DFT results

crystal  symmetry  system  functional  IP [eV]
K2(H6TeO6)(SeO4)  C2/c  (10-1) face, K termination above H, from the bulk band edges  HSE06 hybrid DFT  7.36
NaBa4Sb3O12  Im-3m  (100) surface, ending in half a plane of Ba4O2 over O, from the bulk band edges  r2SCAN meta-GGA  4.29
(001) CsLa2CuSe4 surface  Cmcm  a half layer of CsCuSe termination above Se, from the bulk band edges  r²SCAN+rVV10  4.47
In2Te5(I)  Cc  (001) face, Te termination above Te and In, from the bulk band edges  r²SCAN+rVV10  5.18
CuAlTeSe  I212121  (011) surface, ending in Cu over Se, from the bulk band edges  r2SCAN meta-GGA  5.10
(11-1) Sn3(P2O7)2 surface  P21/c  O termination above SnO, P and SnO, from the bulk band edges  HSE06 hybrid DFT  7.62
Ca3MgSi2O8  P21/c  (100) surface, ending in O (out of CaO2) over CaO (out of CaO2) and Si, from the bulk band edges  HSE06 hybrid DFT  8.38
(1-10) BaBi6O4(PO4)4 surface  P-1  Bi termination above O, from the bulk band edges  HSE06 hybrid DFT  7.11
BaSbSe2F  P-1  (012) surface, ending in SbSe (out of SbSe2) over Se (out of SbSe2) and Ba, from the bulk band edges  r²SCAN+rVV10  5.23
(01-18) ordered ZnSe0.5S0.5 surface  R3m  Zn2SeS termination above Zn2SeS, from the bulk band edges  HSE06 hybrid DFT  6.32
BaSnGeO5  C2/c  (110) surface, ending in O over Ba, from the bulk band edges  HSE06 hybrid DFT  8.20
(11-1) Ba2SrTeO6 surface  C2/m  O termination above SrTeO2, from the bulk band edges  r2SCAN meta-GGA  5.24
(101) Ba2YFe3O8 surface  P4/mmm  O termination above BaFe, from the bulk band edges  HSE06 hybrid DFT  4.46
Cu2TiS3  C2/m  (20-1) surface, ending in S over S and Ti, from the bulk band edges  r2SCAN meta-GGA  5.43
(110) Ba5Ir2O10 surface  C2221  a half layer of Ba4O2 termination above O, from the bulk band edges  HSE06 hybrid DFT  4.25
(100) ordered GeTe0.25Se0.75 surface  Pmn21  Ge2TeSe termination above Ge2Se2, from the bulk band edges  HSE06 hybrid DFT  4.66
(021) C10H8CdCl2N2 surface  Pban  a half layer of H termination above 2 C, from the bulk band edges  r²SCAN+rVV10  6.72
(001) Ba3SiI2 surface  Fddd  a half layer of Ba termination above I, from the bulk band edges  HSE06 hybrid DFT  2.38
(11-20) HgCdSeS surface  R3m  HgCdSeS termination above HgCdSeS, from the bulk band edges  r²SCAN+rVV10  5.56
(101) ordered SrSe0.25S0.75 surface  C2/m  Sr4SeS3 termination above Sr4SeS3, from the bulk band edges  r²SCAN+rVV10  4.78
Cd3O2S  Cc  (33-1) surface, ending in Cd over CdO2S, from the bulk band edges  HSE06 hybrid DFT  6.41
(010) MgMn2Se3 surface  Immm  MgMn2Se3 termination above MgMn2Se3, from the bulk band edges  HSE06 hybrid DFT  5.18
Ba2MgBiSb  Cmc21  (010) surface, ending in Ba over Bi, from the bulk band edges  HSE06 hybrid DFT  3.25
(001) Ba2TaO5 surface  Pnma  Ba termination above O, from the bulk band edges  HSE06 hybrid DFT  5.08
(100) Cu2(AsO4)Cl surface  P21/m  a half layer of Cu termination above Cl, from the bulk band edges  HSE06 hybrid DFT  7.88
(101) Ba2CaWN4 surface  Fddd  Ba termination above Ca, from the bulk band edges  r2SCAN meta-GGA  2.07
(101) ZnAl2GeN4 surface  I-42m  a half layer of Zn termination above N, from the bulk band edges  r2SCAN meta-GGA  6.09
(110) Ag2InBS4 surface  I-4  S termination above AgIn, from the bulk band edges  r2SCAN meta-GGA  5.79
(10-1) Pb2O3 surface  P21/c  O termination above O and O, from the bulk band edges  r2SCAN meta-GGA  6.13
Rb2Pt3US6  Fmmm  (011) surface, ending in 2 S over RbS, from the bulk band edges  HSE06 hybrid DFT  5.78
(201) Sr3GaP3 surface  Cmce  Sr termination above P, Sr, P, Ga, Sr, P and Sr, from the bulk band edges  HSE06 hybrid DFT  3.54
(10-10) beta-WSi2 surface  -  a half layer of Si termination above W, from the bulk band edges  HSE06 hybrid DFT  4.30